DFT results

triclinic InBr2Cl (P1) / DFT-HSE06 / theoretical band gap E_g: 4.05 eV
tetragonal PdInAgCu (P4mm), on the lattice of PdAuAgCu / DFT-r2SCAN / theoretical band gap E_g: 0.00 eV
rhombohedral Pb3Sn2S4Se (R3m), +0.8% biaxial strain in the (0001) plane / HISS / theoretical band gap E_g: 0.43 eV
monoclinic AlB3Sb4 (Cm) / optB86b-vdW (remark: doubtful: the gap is so narrow that the bands may be crossed or inverted) / theoretical band gap E_g: 0.14 eV
Zr2Si3C4Ge (I-4m2) / DFT-r2SCAN / theoretical band gap E_g: 0.00 eV
monoclinic SiBr2Cl (C2/m), at 2 GPa / HSE06+D3 / theoretical band gap E_g: 5.41 eV
orthorhombic BaMg2SeS2 (Immm) / TASK / theoretical band gap E_g: 3.24 eV
trigonal InGaAlN3 (P3m1), -1% uniaxial strain along [0001] / DFT-HSE06 / theoretical band gap E_g: 2.02 eV
trigonal Sn2MoS3Te3 (P3m1) / r²SCAN+rVV10 / theoretical band gap E_g: 0.00 eV
Sn4GeTe5 (I4), +1.12% shear strain between [100] and [001] / DFT-HSE06 / theoretical band gap E_g: 0.42 eV
Rh2CdPb3 (Fmmm) / TPSS / theoretical band gap E_g: 0.00 eV
Cs3TaS2Se2 (Fmm2), +1% biaxial strain in the (001) plane / DD-r²SCANH / theoretical band gap E_g: 4.59 eV
NbCoSn (F-43m) / DD-RSH-CAM / theoretical band gap E_g: 1.10 eV
orthorhombic LaGaO3 (Pnma), -0.75% biaxial strain in the (001) plane / HISS / theoretical band gap E_g: 6.40 eV [experiment: unstrained LaGaO3 (orthorhombic perovskite, Pnma): band gap 4.4 eV]
rhombohedral MgSc2GeO6 (R-3) / ωB97X / theoretical band gap E_g: 11.86 eV
orthorhombic tridymite (SiO2) (C2221), -1% biaxial strain in the (001) plane / DFT-HSE06 / theoretical band gap E_g: 7.42 eV [experiment: unstrained SiO2 (amorphous, fused silica): band gap 9.0 eV (298 K)]
AsFCl2 (Cm), at 4.5 GPa / HSE06+D3(BJ) / theoretical band gap E_g: 4.13 eV
tetragonal Cs2NaNbSe4 (I-42m) / DFT-HSE06 / theoretical band gap E_g: 2.65 eV
Sn4GeS5 (R-3m) / WC / theoretical band gap E_g: 0.00 eV
monoclinic In3GaAlP5 (Cm), at 4 GPa / DFT-HSE06 / theoretical band gap E_g: 2.08 eV
monoclinic VZrS3Se (Cm) / rVV10 / theoretical band gap E_g: 0.00 eV
MgThI2Br4 (C2/m) / r²SCAN+rVV10 / theoretical band gap E_g: 3.53 eV
orthorhombic BaCu2HfS4 (I222), +2.4% uniaxial strain along [100], other dimensions held / GW (G0W0 from r²SCAN) / theoretical band gap E_g: 2.22 eV
cubic IrPdCuGa (F-43m), at 5 GPa / optB88-vdW / theoretical band gap E_g: 0.00 eV